Simulation summary

DD-PBE0 on HSE06 geometries predicts that the tin–vacancy complex (Sn(Zn)–V(Zn)) in wurtzite ZnO (charge +1, spin 1/2, about C1 symmetry, nucleus: Zn with 4 O at 1.93 to 2.01 Å, 2.01 Å from the atom with the most spin) (remark: the isotropic part lacks core polarization) has an isotropic ⁶⁷Zn hyperfine coupling a of -17.2 MHz and an axial ⁶⁷Zn hyperfine coupling b (A∥ = a + 2b) of 2.19 MHz.